* bromargyrite (silver bromide): DFT-r2SCAN lattice constant a 5.783 Å, density 6.448 g/cm³, mean distance to the nearest neighbour 2.892 Å, shortest distance between two atoms 2.892 Å; vs experiment: a = 5.774 Å (fcc), density = 6.47 g/cm³ (face centered cubic)
* Ba2CoWO6 (space group Fm-3m), Cr substituting for Co, 1 in 4: DFT-r2SCAN lattice constant a 8.080 Å, mean distance from the doped site to its 6 nearest neighbours 2.045 Å, change in volume per atom -0.337 %
* AlIr2W (space group P4/mmm): DFT-r2SCAN lattice constant a 2.839 Å, lattice constant c 7.015 Å, density 17.48 g/cm³, mean distance to the nearest neighbour 2.625 Å, shortest distance between two atoms 2.583 Å
* β-tungsten, substitutional iridium impurity (12-fold site), site fraction 1/32: DFT-r2SCAN lattice constant a 5.044 Å, mean distance from the doped site to its 12 nearest neighbours 2.817 Å, change in volume per atom -0.513 %
* Sc4SiAsS2 (space group P2/m), zinc-on-silicon substitution, site fraction 1/4: DFT-r2SCAN lattice constant a 6.543 Å, lattice constant b 3.747 Å, lattice constant c 6.617 Å, mean distance from the doped site to its 6 nearest neighbours 2.724 Å, change in volume per atom -0.339 %
* InAlB2N4 (space group Pmm2): DFT-r2SCAN lattice constant a 2.865 Å, lattice constant b 5.787 Å, lattice constant c 4.357 Å
* V2Nb (space group Fd-3m), tungsten-on-niobium substitution, site fraction 1/8: DFT-r2SCAN lattice constant a 7.106 Å, mean distance from the doped site to its 16 nearest neighbours 2.958 Å, change in volume per atom -0.873 %
* ReBaF6 (space group R-3m): DFT-HSE06 lattice constant a 7.537 Å, lattice constant c 7.437 Å, density 5.956 g/cm³, mean distance to the nearest neighbour 2.063 Å, shortest distance between two atoms 1.953 Å
* Zn-kapellasite (H6Cu3ZnO6Cl2), iron-on-copper substitution, site fraction 1/6: DFT-r2SCAN lattice constant a 6.307 Å, lattice constant c 5.729 Å, mean distance from the doped site to its 4 nearest neighbours 2.037 Å, change in volume per atom 0.750 %
* D022 NbAl3 (space group I4/mmm), Hg substituting for Al (site 2 of 2), 1 in 27: DFT-r2SCAN lattice constant a 3.839 Å, lattice constant c 8.645 Å, mean distance from the doped site to its 12 nearest neighbours 2.861 Å, change in volume per atom 1.007 %
* OsBeSi (space group I4mm): DFT-r2SCAN lattice constant a 2.990 Å, lattice constant c 7.596 Å, density 11.11 g/cm³, mean distance to the nearest neighbour 2.455 Å, shortest distance between two atoms 2.453 Å
* Hf2Ni9Sn (space group P4/mmm): DFT-PBEsol lattice constant a 3.681 Å, lattice constant c 11.01 Å
* Ti2ScSr3O9 (space group P-3m1): DFT-r2SCAN lattice constant a 5.615 Å, lattice constant c 6.887 Å
* SiO2 (space group Ama2), N substituting for O (site 3 of 3), 1 in 24: DFT-HSE06 lattice constant a 8.374 Å, lattice constant b 8.861 Å, lattice constant c 5.054 Å, mean distance from the doped site to its 2 nearest neighbours 1.703 Å, change in volume per atom 0.639 %
* BaLa2SnO6 (space group P21/c): DFT-HSE06 lattice constant a 5.837 Å, lattice constant b 6.331 Å, lattice constant c 10.51 Å, density 6.434 g/cm³, mean distance to the nearest neighbour 2.181 Å, β of the conventional cell 123.2 °
* Be4NaAs3 (space group P4/mmm): DFT-r2SCAN lattice constant a 3.723 Å, lattice constant c 9.438 Å
* Cs2TlCl5 (space group I4mm): DFT-HSE06 lattice constant a 7.918 Å, lattice constant c 9.853 Å, density 3.481 g/cm³, mean distance to the nearest neighbour 2.802 Å, mean distance from Cs to its 10 nearest neighbours 3.790 Å
* AlTa4C3 MAX phase, sodium-on-tantalum substitution (3-fold site), 3.12% Na doping: DFT-r2SCAN lattice constant a 3.126 Å, lattice constant c 24.25 Å, mean distance from the doped site to its 3 nearest neighbours 2.342 Å, change in volume per atom 0.520 %
* ordered Hg0.375Zn0.625S0.75Se0.25 (space group P3m1): DFT-r2SCAN lattice constant a 3.957 Å, lattice constant c 26.62 Å
* CuYSrSe3 (space group P21/m), phosphorus-on-selenium substitution (next to 1 Cu), site fraction 1/12: DFT-r2SCAN lattice constant a 8.593 Å, lattice constant b 4.054 Å, lattice constant c 9.042 Å, mean distance from the doped site to its nearest neighbour 2.293 Å, change in volume per atom -0.067 %
* Zn2BeTe3 (space group P3m1): DFT-HSE06 lattice constant a 4.223 Å, lattice constant c 10.39 Å, density 5.409 g/cm³, mean distance to the nearest neighbour 2.547 Å, shortest distance between two atoms 2.434 Å
* NiAs-type scandium monotelluride: DFT-r2SCAN lattice constant a 4.160 Å, lattice constant c 6.884 Å; vs experiment: a = 4.12, c = 6.748 Å (NiAs type)
* chalcopyrite ZnGeP2 (space group I-42d), Cu substituting for Zn, 1 in 10: DFT-r2SCAN lattice constant a 5.435 Å, lattice constant c 10.70 Å, mean distance from the doped site to its 4 nearest neighbours 2.268 Å, change in volume per atom -0.744 %
* ordered GeS0.25Se0.75, gallium-on-germanium substitution (site 3 of 4) in a sheet, site fraction 1/16: DFT-PBEsol lattice constant a 3.892 Å, lattice constant b 8.056 Å, height between the outermost atoms 2.820 Å, mean distance from the doped site to its 3 nearest neighbours 2.611 Å, change in area per atom -0.956 %